compound; case; theory; remark; total electron-impact ionization cross section at 10 eV [Å²]; total electron-impact ionization cross section at 12 eV [Å²]; total electron-impact ionization cross section at 15 eV [Å²]; total electron-impact ionization cross section at 20 eV [Å²]; total electron-impact ionization cross section at 30 eV [Å²]; total electron-impact ionization cross section at 50 eV [Å²]
gaseous ZnEt(OtBu); name: (tert-butoxo)(ethyl)zinc; binary-encounter-Bethe (BEB) theory on Hartree-Fock orbitals with an ωB97M-V threshold; not checked against measurements; 0.146; 0.609; 2.10; 6.32; 12.8; 18.5